Simulation summary

When the tetragonal In (001) surface [I4/mmm, #139] (6.9 Å film) is calculated with PBE+rVV10L, the electron work function is 4.1 eV. When In (I4/mmm) is measured, the work function is 4.09 eV (polycrystal, photoelectric effect).